formula; system; functional; remark; result
Hf0.5Zr0.5O2:Sc (Pca2₁, 6.25% cation-site substitution, 1.56% of O sites vacant for charge balance); (111) film at +2% biaxial strain, one quasi-random Hf15Zr15Sc2O63 cell, single domain, axis 1 the long one and 3 along the polarization as counted from fluorite; LDA; not checked against measurements; "C11 348 GPa; C22 384 GPa; C33 384 GPa; C23 125 GPa; C13 106 GPa; C12 134 GPa"
Er-doped wurtzite AlN with Er on 25% of cation sites; stress-free, one quasi-random Al36Er12N48 cell, single domain; LDA; not checked against measurements; "C11 292 GPa; C12 141 GPa; C13 127 GPa; C33 253 GPa; C44 87 GPa"
wurtzite GaN with La on 25% of the cation sites; stress-free, one quasi-random Ga36La12N48 cell, single domain; r²SCAN; not checked against measurements; "C11 219 GPa; C12 109 GPa; C13 98 GPa; C33 244 GPa; C44 54 GPa"
wurtzite Al0.67Sc0.33N alloyed with Mg and Ti at 4.17% and 4.17% of the cation sites, respectively; stress-free, one quasi-random Al28Sc16Ti2Mg2N48 cell, single domain; r²SCAN+rVV10; not checked against measurements; "C11 301 GPa; C12 151 GPa; C13 135 GPa; C33 187 GPa; C44 101 GPa"